Calculated properties

We ran PBEsol on Cd5Hg2STe6 in Cm, monoclinic and found that its volume per atom is 32.9 Å³/atom.